Calculated properties

amorphous InGaZnO4 (a-InGaZnO4), In atom (neighbours O at 2.08, 2.12, 2.18, 2.19 and 2.24 Å; nearest metal Zn at 3.24 Å; 4.14 Å from the defect) at an O vacancy (charge +1; the missing O was bonded to 2 In, 1 Ga and 1 Zn; nearest metals In at 1.8 Å, In at 2.1 Å, Ga at 2.1 Å, Zn at 2.7 Å and In at 3.1 Å); DFT-r2SCAN (remark: a learned potential made the glass); local s spin magnetization inside the PAW sphere 0.003 electrons; p-electron spin moment of the atom within its PAW sphere 0.000 electrons; net spin of d character in the atom's projector augmented-wave sphere 0.000 electrons